Simulation summary

| Compound | System | Functional | Remark | Energy relative to the polar o-phase (Pca2_1) [meV per formula unit] |
|---|---|---|---|---|
| ZrO2 with the monoclinic P21/c structure and dual cation substitution by Gd (3.12%) and Ta (3.12%) | zero stress, one Zr30GdTaO64 special quasirandom structure (SQS) | PBEsol | not checked against measurements | -48.7 |
| antipolar orthorhombic (Pbca) ZrO2 with Y on 6.25% of cation sites, compensating vacancies on 1.56% and uncompensated vacancies on 3.12% of O sites | zero stress, one Zr30Y2O61 special quasirandom structure (SQS) | r2SCAN | not checked against measurements | -3.0 |
| Ti-substituted HfO2 (monoclinic, P21/c) with a Ti cation fraction of 25% | zero stress, one Hf24Ti8O64 special quasirandom structure (SQS) | PBEsol | not checked against measurements | -81.2 |
| monoclinic P21/c phase of Hf0.5Zr0.5O2 with 6.25 cat.% Al, a compensating O-vacancy site fraction of 1.56% and an uncompensated one of 3.12% | zero stress, one Hf15Zr15Al2O61 special quasirandom structure (SQS) | HSE06 on r²SCAN+rVV10 geometries | not checked against measurements | -34.5 |
| Cd-doped m-ZrO2 (P21/c), 9.38 cat% Cd, with 4.69% compensating O vacancies | zero stress, one Zr29Cd3O61 special quasirandom structure (SQS) | r²SCAN+rVV10 | not checked against measurements; the polar phase is strongly distorted | -27.5 |
| non-polar orthorhombic (Pbcn) HfO2 with Al on 12.5% of the cation sites, Ce on 6.25% of the cation sites and compensating vacancies on 3.12% of the O sites | stress-free, one quasi-random Hf26Al4Ce2O62 cell | HSE06 on r²SCAN+rVV10 geometries | not checked against measurements | -4.0 |
| antipolar Pbca ZrO2 co-doped with 3.12% Al and 3.12% Gd on the cation sublattice and charge-compensated by 1.56% vacancies on the O sublattice | zero stress, one Zr30AlGdO63 special quasirandom structure (SQS) | LDA | not checked against measurements | -14.9 |
| Ti-substituted Hf0.5Zr0.5O2 (monoclinic, P21/c) with a Ti cation fraction of 25% | zero stress, one Hf12Zr12Ti8O64 special quasirandom structure (SQS) | PBEsol | not checked against measurements | -75.9 |